Relaxed structures from a DFT study of the aqueous cleavage of the Zr-O bond of Zr(OSiH3)2(OH)-OSiH3 (a cluster model of a silicate of Zr) by HF with H3O⁺; 3 further explicit waters, its parts already together

They can include metastable forms and fragments. Learned potentials proposed many of the starting structures.

The reactants' complex (1 F, 20 H, 8 O, 3 Si and 1 Zr atoms, charge +1, singlet), relaxed in B3LYP-D4 in a continuum of water:
33
pbc="F F F"
O -1.909 -1.164 0.006
Zr 0.053 -0.144 -0.638
O 1.523 1.064 -1.144
Si 2.519 2.317 -1.471
O 0.42 -1.774 -1.689
Si 0.293 -3.212 -2.456
O 0.702 -0.756 1.179
Si 0.481 -2 2.234
F 0.701 3.189 1.573
O -3.127 0.627 1.617
O -1.241 0.507 -2.419
O 2.057 1.336 2.276
O -1.028 1.649 0.222
H -2.494 -0.642 0.613
H 1.743 3.57 -1.659
H 3.482 2.513 -0.356
H 3.286 2.044 -2.715
H 0.357 -3.018 -3.928
H 1.403 -4.11 -2.046
H -0.999 -3.867 -2.12
H 0.349 -3.285 1.503
H -0.742 -1.782 3.048
H 1.651 -2.078 3.144
H 1.316 2.417 1.88
H -3.044 0.501 2.576
H -2.478 -1.541 -0.684
H -4.039 0.925 1.471
H -1.65 -0.169 -2.984
H -1.904 1.206 -2.297
H 2.953 1.386 1.906
H 1.632 0.54 1.858
H -0.455 2.291 0.706
H -1.811 1.458 0.794

The products' complex (1 F, 20 H, 8 O, 3 Si and 1 Zr atoms, charge +1, singlet), relaxed in B3LYP-D4 in a continuum of water:
33
pbc="F F F"
O -1.272 -1.02 1.188
Zr 0.153 -1.494 -0.529
O 1.351 -1.407 -2.098
Si 2.413 -0.842 -3.205
O 1.263 -2.461 0.787
Si 2.313 -2.759 2.004
O -3.206 0.677 0.152
Si -3.142 2.256 0.728
F -1.137 -2.888 -1.076
O 0.252 0.582 2.763
O 1.145 0.419 0.188
O 0.361 2.224 -1.698
O -1.189 -0.007 -1.632
H -2.074 -0.512 0.929
H 2.191 0.609 -3.447
H 2.248 -1.568 -4.49
H 3.808 -1.031 -2.728
H 2.187 -4.169 2.454
H 2.035 -1.864 3.159
H 3.71 -2.527 1.553
H -3.824 2.345 2.039
H -3.778 3.176 -0.241
H -1.697 2.533 0.859
H 0.927 0.659 1.121
H 0.815 0.166 3.436
H -0.835 -0.486 1.899
H -0.118 1.376 3.18
H -4.074 0.273 -0.012
H 0.96 1.207 -0.378
H -0.015 3.097 -1.505
H 0.972 2.355 -2.441
H -2.016 0.228 -1.152
H -0.729 0.853 -1.805

An intermediate (1 F, 20 H, 8 O, 3 Si and 1 Zr atoms, charge +1, singlet), relaxed in B3LYP-D4 in a continuum of water:
33
pbc="F F F"
O -2.111 1.052 -1.109
Zr -1.084 0.466 0.848
O 0.235 0.075 2.261
Si 1.526 -0.557 3.037
O -2.207 -1.155 0.987
Si -3.346 -2.314 1.156
O 0.094 -0.781 -0.63
Si -0.007 -2.445 -0.875
F -2.274 1.74 1.777
O 2.967 1.692 0.066
O -0.216 2.31 -2.49
O 0.298 2.131 0.199
O 1.802 0.494 -2.103
H -2.958 1.524 -1.064
H 2.726 -0.521 2.158
H 1.261 -1.969 3.416
H 1.817 0.223 4.266
H -4.223 -2.359 -0.043
H -4.185 -2.036 2.35
H -2.704 -3.643 1.322
H 1.073 -2.797 -1.823
H 0.191 -3.123 0.422
H -1.327 -2.785 -1.444
H 1.278 1.995 0.276
H 3.382 1.089 0.704
H 3.549 2.467 0.022
H -1.54 1.532 -1.769
H 0.542 1.702 -2.646
H -0.237 2.942 -3.224
H 0.153 2.473 -0.713
H 0.765 -0.286 -1.214
H 2.361 -0.051 -2.679
H 2.4 0.915 -1.441

An intermediate (1 F, 20 H, 8 O, 3 Si and 1 Zr atoms, charge +1, singlet), relaxed in B3LYP-D4 in a continuum of water:
33
pbc="F F F"
O 0.865 0.031 1.847
Zr -0.474 1.196 0.462
O 0.212 -0.349 -1.032
Si 1.279 -0.253 -2.328
O -1.971 0.054 1.024
Si -3.228 -0.975 1.209
O -1.263 2.195 -1.053
Si -1.81 2.539 -2.554
F -0.55 2.638 1.815
O 0.196 -2.544 2.304
O -0.549 -2.68 -0.331
O 1.558 1.991 -0.219
O 3.431 0.775 1.265
H 1.842 0.134 1.764
H 2.678 -0.301 -1.85
H 1.004 -1.422 -3.194
H 1.016 1.006 -3.05
H -2.832 -2.129 2.056
H -4.358 -0.272 1.87
H -3.69 -1.48 -0.108
H -1.943 1.296 -3.359
H -0.871 3.456 -3.252
H -3.141 3.196 -2.472
H 2.373 1.694 0.264
H 0.892 -3.129 2.646
H -0.551 -2.646 2.916
H 0.664 -0.921 2.044
H -0.094 -1.299 -0.769
H -0.093 -3.393 -0.804
H -0.27 -2.762 0.613
H 1.668 2.925 -0.455
H 3.964 1.243 1.928
H 4.046 0.183 0.804

An intermediate (1 F, 20 H, 8 O, 3 Si and 1 Zr atoms, charge +1, singlet), relaxed in B3LYP-D4 in a continuum of water:
33
pbc="F F F"
O 2.009 0.236 -1.76
Zr 0.769 -1.302 -0.601
O 0.787 0.055 1.011
Si 0.634 -0.137 2.638
O -0.109 -2.668 0.543
Si -1.165 -3.58 1.386
O -0.805 -0.568 -1.545
Si -2.225 0.13 -1.935
F 1.444 -2.623 -1.95
O 0.747 2.572 -2.313
O 0.302 2.438 0.269
O 2.892 -1.745 0.226
O -2.138 2.961 0.877
H 1.604 1.096 -2.033
H 1.696 -1.036 3.159
H 0.759 1.189 3.296
H -0.688 -0.715 2.991
H -2.481 -2.897 1.495
H -1.371 -4.889 0.711
H -0.653 -3.837 2.758
H -1.994 1.348 -2.758
H -3.072 -0.811 -2.712
H -2.968 0.531 -0.71
H 2.92 0.423 -1.483
H 0.424 2.538 -0.726
H 1.249 3.341 -2.63
H -0.036 2.509 -2.886
H 0.513 1.457 0.534
H -0.676 2.635 0.505
H 3.246 -1.421 1.069
H 3.342 -2.585 0.038
H -2.239 3.157 1.823
H -2.717 2.197 0.714

An intermediate (1 F, 20 H, 8 O, 3 Si and 1 Zr atoms, charge +1, singlet), relaxed in B3LYP-D4 in a continuum of water:
33
pbc="F F F"
O -1.975 -0.419 1.165
Zr -0.345 0.198 -0.323
O 1.146 1.277 -1.092
Si 2.682 1.51 -1.576
O -0.287 -1.112 -1.866
Si 0.587 -2.423 -2.285
O 0.728 -1.152 0.683
Si 1.273 -2.327 1.66
F 0.295 1.333 1.654
O -4.281 0.732 0.335
O -2.312 0.454 -1.533
O 2.538 1.267 2.404
O -1.355 2.313 -0.018
H -1.785 -0.496 2.113
H 2.9 2.934 -1.942
H 3.631 1.165 -0.478
H 3.01 0.666 -2.754
H 0.262 -2.818 -3.682
H 2.05 -2.16 -2.212
H 0.287 -3.582 -1.4
H 1.842 -1.751 2.911
H 2.344 -3.113 0.992
H 0.178 -3.261 2.041
H 1.317 1.277 1.983
H -4.519 1.623 0.638
H -2.874 -0.016 1.067
H -5.113 0.232 0.316
H -2.454 -0.323 -2.096
H -3.146 0.609 -1.026
H 3.148 1.135 1.656
H 2.682 0.509 2.997
H -1.646 2.783 -0.816
H -0.809 2.938 0.485

An intermediate (1 F, 20 H, 8 O, 3 Si and 1 Zr atoms, charge +1, singlet), relaxed in B3LYP-D4 in a continuum of water:
33
pbc="F F F"
O 0.434 1.309 1.66
Zr -0.597 -0.002 0.014
O -2.332 -0.326 -0.94
Si -3.279 -1.134 -1.987
O 1.063 0.412 -1.013
Si 2.569 0.934 -1.329
O -0.16 -1.416 1.345
Si 0.601 -2.406 2.386
F -0.264 -1.904 -1.35
O 0.703 3.788 0.566
O 1.86 -2.976 -1.397
O -1.1 2.159 -0.665
O -2.201 0.66 1.597
H 1.248 0.923 2.02
H -4.628 -0.508 -2.039
H -3.452 -2.555 -1.58
H -2.715 -1.114 -3.364
H 3.244 1.417 -0.094
H 3.385 -0.174 -1.899
H 2.547 2.049 -2.313
H 1.517 -3.329 1.659
H -0.38 -3.227 3.144
H 1.413 -1.626 3.36
H 0.691 -2.355 -1.354
H 0.407 4.57 1.061
H 1.52 4.058 0.117
H 0.663 2.231 1.387
H 2.151 -3.208 -0.498
H 2.552 -2.393 -1.755
H -2.008 2.453 -0.492
H -0.506 2.876 -0.334
H -1.92 0.661 2.527
H -3.027 0.152 1.56
